Computed values

[HSE06] rutile magnesium fluoride [P4_2/mnm, No. 136], Mg-site Pb (remark: a charge may not be stable): lowest stable charge state q = -2 e